Calculated properties

| formula | space group | case | functional | remark | surface energy [J/m²] |
|---|---|---|---|---|---|
| BaRuP | P4/nmm | (101) surface, 3.7 Å film | r²SCAN+SOC | doubtful: it includes the strain energy of another functional's geometry | 0.98 |
| ScNi2Al2 | P4/nmm | (100) slab, 7.6-Å-thick slab | HSE12s | doubtful: it includes the strain energy of another functional's geometry | 1.69 |
| TiTa2NbC4 | P4mm | (110) slab, 6.6-Å-thick slab | HSEsol | doubtful: it includes the strain energy of another functional's geometry | 1.84 |
| Cu3Sn2Bi | P63/mmc | (10-10) slab, 3.6-Å-thick slab | DFT (PBEsol) | - | 0.64 |
| PrCo2Si2 | I4/mmm | (100) slab, 5.8-Å-thick slab | SevenNet-0 (machine-learned potential) | - | 1.50 |
| Sc5PSe4 | I4/m | (100) slab, 8.5-Å-thick slab | DFT (PBEsol) | - | 0.94 |
| Pb3Zn2S5 | C2/m | (010) slab, 6.1-Å-thick slab | MACE-MPA-0 (machine-learned potential) | - | 0.31 |
| Sc5Co2 | C2/c | (001) slab, 6.3-Å-thick slab | PET-OMat-S (machine-learned potential) | - | 1.26 |